Computed values

| Formula | Symmetry | System | Method | Remark | Result |
|---|---|---|---|---|---|
| SnGe2S3 | P3m1 | (11-20) surface, 5.8 Å film | LAK | - | EA 3.79 eV |
| PtNiAl3 | P3m1 | (11-20) surface, 4.1 Å film | WC | doubtful: it includes the strain energy of another functional's geometry | specific surface energy 1.83 J/m^2 |